{"formula": "Ti₄RuGe", "sg": "C2/m", "xc": "DFT-r2SCAN", "remark": "the magnetic order is undecided", "max. atomic moment [μ_B]": 1.09, "volume magnetization μ0M [T]": 0.06, "modulus of the electron spin polarization P(EF) [%]": 1, "ferromagnetic stabilization energy relative to the lowest competing magnetic order [meV per magnetic atom]": -10}
{"formula": "Mn₆WO₁₂", "sg": "R3̄", "xc": "DFT-HSE06", "max. atomic moment [μ_B]": 3.31, "volume magnetization μ0M [T]": 0.00, "ferromagnetic stabilization energy relative to the lowest competing magnetic order [meV per magnetic atom]": -6}
{"formula": "GeRuO₃", "sg": "P3̄m1", "xc": "DFT-r2SCAN", "remark": "the magnetic order is undecided", "max. atomic moment [μ_B]": 0.52, "volume magnetization μ0M [T]": 0.13, "modulus of the electron spin polarization P(EF) [%]": 26, "ferromagnetic stabilization energy relative to the lowest competing magnetic order [meV per magnetic atom]": 0.0}
{"formula": "Cr3B2", "sg": "P4/mbm", "xc": "DFT-r2SCAN", "max. atomic moment [μ_B]": 1.11, "volume magnetization μ0M [T]": 0.09, "modulus of the electron spin polarization P(EF) [%]": 5, "ferromagnetic stabilization energy relative to the lowest competing magnetic order [meV per magnetic atom]": -10.9}